DFT results

crystal; symmetry; case; functional; remark; result
ordered CuIn₀.₅Ga₀.₅O₂; #164; -2.4% isotropic strain within the (0001) plane; DFT-PBE; -; "energy relative to the unstrained structure 9.832 meV/atom; average of the two in-plane principal stresses (tension taken as positive) -5.142 GPa"
PbGeCTe; -; sheet, -2% biaxial strain in its plane; DFT-PBE; -; "energy relative to the unstrained structure 15.00 meV/atom; mean in-plane stress (σxx + σyy)/2 (negative in compression) -5.082 N/m"
zirconium diselenide (ZrSe₂); -; atomically thin sheet, +2.4% uniaxial strain along the shortest lattice vector, other dimensions fixed; DFT-PBEsol; -; "energy relative to the unstrained structure 4.577 meV/atom; uniaxial membrane stress (negative in compression) 1.525 N/m"
magnesium sulfide (MgS); #216; -0.75% [111] uniaxial strain; PBE+D3(BJ); -; "energy relative to the unstrained structure 0.293 meV/atom; uniaxial normal stress (compression negative) -0.557 GPa"
Pb₄Au; #68; strained +1.8% in shear between [100] and [001]; EAM (force field); -; "energy relative to the unstrained structure 0.277 meV/atom; σ_shear 0.169 GPa"
MnVBe; #40; +1.5% isotropic strain within the (001) plane; DFT-PBEsol; doubtful; energy relative to the unstrained structure 5.795 meV/atom
Li2O; Fm-3m; -1.6% biaxial strain in the (111) plane; MACE-MPA-0+D3(BJ) (machine-learned potential); -; "energy relative to the unstrained structure 2.400 meV/atom; average of the two in-plane principal stresses (tension taken as positive) -3.127 GPa"
AlPtMo₆; #200; -0.8% isotropic strain within the (110) plane; EAM (force field); -; "energy relative to the unstrained structure 2.461 meV/atom; average of the two in-plane principal stresses (tension taken as positive) -3.047 GPa"
In3GaSe4; P3m1; +0.5% biaxial strain in the (11-20) plane; PBE+D3(BJ); -; "energy relative to the unstrained structure 0.201 meV/atom; average of the two in-plane principal stresses (tension taken as positive) 0.274 GPa"
ordered Sn₀.₂₅Ge₀.₅Si₀.₂₅O₂; #12; +1% [001] uniaxial strain; rigid-ion Morse (force field); -; "energy relative to the unstrained structure 0.924 meV/atom; uniaxial normal stress (compression negative) 3.023 GPa"
Ti₃WO₈; #12; under biaxial strain of +2% in the (001) plane, other dimensions fixed; DFT (LDA); doubtful; "energy relative to the unstrained structure 14.47 meV/atom; average of the two in-plane principal stresses (tension taken as positive) 10.67 GPa"
NbZr₂O₆; #164; under biaxial strain of +3% in the (0001) plane, other dimensions fixed; DFT-PBE; doubtful; energy relative to the unstrained structure 29.59 meV/atom
Cd2SeTe; Pmn21; +2.25% shear strain between [001] and [100]; Stillinger-Weber (force field); -; "energy relative to the unstrained structure 1.085 meV/atom; σ_shear 0.508 GPa"
Sn₃ZrC₄; #215; +1% [001] uniaxial strain; DFT-PBEsol; -; "energy relative to the unstrained structure 0.576 meV/atom; uniaxial normal stress (compression negative) 1.169 GPa"
Hg2STe; P-4m2; +0.5% biaxial strain in the (001) plane; DFT-r2SCAN; -; "energy relative to the unstrained structure 0.188 meV/atom; average of the two in-plane principal stresses (tension taken as positive) 0.196 GPa"
ordered Hf₀.₂₅Zr₀.₇₅C; #221; +2% uniaxial deformation along [111], cell otherwise fixed; SevenNet-0 (machine-learned potential); -; "energy relative to the unstrained structure 6.528 meV/atom; uniaxial normal stress (compression negative) 7.941 GPa"
BiIn3O6; R3; +2.4% biaxial strain in the (11-20) plane, other dimensions held; MACE-MPA-0 (machine-learned potential); -; "energy relative to the unstrained structure 13.47 meV/atom; average of the two in-plane principal stresses (tension taken as positive) 6.065 GPa"
Sn₂SiGe₃; #156; +0.75% isotropic strain within the (0001) plane; DFT-r2SCAN; -; "energy relative to the unstrained structure 1.148 meV/atom; average of the two in-plane principal stresses (tension taken as positive) 1.093 GPa"
ordered Sc₀.₅In₀.₅N; #123; +1% uniaxial deformation along [001], cell otherwise fixed; DFT-PBEsol; -; "energy relative to the unstrained structure 1.134 meV/atom; uniaxial normal stress (compression negative) 2.880 GPa"
MnO; R-3m; -2% uniaxial strain along [11-20]; PET-OMat-S (machine-learned potential); doubtful; "energy relative to the unstrained structure 2.482 meV/atom; uniaxial normal stress (compression negative) -3.509 GPa"
PtHfS₄; #10; +1% isotropic strain within the (100) plane; PET-OMAD-S+D3(BJ) (machine-learned potential); -; "energy relative to the unstrained structure 1.602 meV/atom; average of the two in-plane principal stresses (tension taken as positive) 1.362 GPa"
LiInO2; I41/amd; +3.6% biaxial strain in the (100) plane; DFT-PBEsol; -; "energy relative to the unstrained structure 10.86 meV/atom; average of the two in-plane principal stresses (tension taken as positive) 4.665 GPa"
In₂NAs; #156; -1.5% isotropic strain within the (0001) plane; PET-OMat-S (machine-learned potential); -; "energy relative to the unstrained structure 3.233 meV/atom; average of the two in-plane principal stresses (tension taken as positive) -1.547 GPa"
In₂Cu₃Ag₃; #25; -2% [100] uniaxial strain; PET-OMat-S (machine-learned potential); doubtful: it relaxed to a cell whose proportions differ from the given one's by over 8%; "energy relative to the unstrained structure 1.872 meV/atom; uniaxial normal stress (compression negative) -1.744 GPa"
hafnium pentatelluride (HfTe₅); -; atomically thin sheet, biaxially strained in plane by +1.5%; DFT-r2SCAN; -; "energy relative to the unstrained structure 4.485 meV/atom; mean in-plane stress (σxx + σyy)/2 (negative in compression) 1.028 N/m"
ordered CdS₀.₇₅Te₀.₂₅; #38; +2% isotropic strain within the (010) plane; PET-OMat-S (machine-learned potential); -; "energy relative to the unstrained structure 5.063 meV/atom; average of the two in-plane principal stresses (tension taken as positive) 1.447 GPa"
TiSn₂Ba₃O₉; #123; +1.6% isotropic strain within the (100) plane; PET-MAD-S 1.6+D3(BJ) (machine-learned potential); -; "energy relative to the unstrained structure 7.147 meV/atom; average of the two in-plane principal stresses (tension taken as positive) 5.070 GPa"
Cu10Hg2Sb4S13; I-42m; -1% biaxial strain in the (001) plane; SevenNet-l3i5+D3(BJ) (machine-learned potential); -; "energy relative to the unstrained structure 0.696 meV/atom; average of the two in-plane principal stresses (tension taken as positive) -0.584 GPa"
BaTiO3; Amm2; +1.5% uniaxial strain along [001], other dimensions held; DFT-PBEsol; -; "energy relative to the unstrained structure 1.566 meV/atom; uniaxial normal stress (compression negative) 2.932 GPa"
ordered In₀.₅Ga₀.₃₇₅Al₀.₁₂₅N; #6; -1% isotropic strain within the (001) plane; PET-OMAD-S (machine-learned potential); -; "energy relative to the unstrained structure 2.058 meV/atom; average of the two in-plane principal stresses (tension taken as positive) -2.497 GPa"
CdSb; Pbca; +1% biaxial strain in the (001) plane; vdW-DF-C09; -; "energy relative to the unstrained structure 1.285 meV/atom; average of the two in-plane principal stresses (tension taken as positive) 0.721 GPa"
TaVN2; P-6m2; +1.2% biaxial strain in the (10-10) plane; DFT-PBE; -; "energy relative to the unstrained structure 6.349 meV/atom; average of the two in-plane principal stresses (tension taken as positive) 8.717 GPa"